compound, symmetry, case, functional, calculated bandgap energy [eV]
ScZrTaO₆, P4₂nm, at a pressure of 15 GPa, DD-RSH-CAM, 6.08
Nb₃TiC₂Sn₂, P3m1, -, HISS, 0.00
SrLa₃Te₄, Cmmm, -, HSE, 0.00
WPt6Ga, P4/mmm, -, r²SCAN, 0.00
KNa₂VSe₄, I4̄2m, -, r²SCAN, 1.19
CoCu3Al, I4mm, -, PBEsol+SOC, 0.00
MnN, I4/mmm, -, BEEF-vdW, 0.00
CsK2AsO4, I-42m, -, HSE, 5.22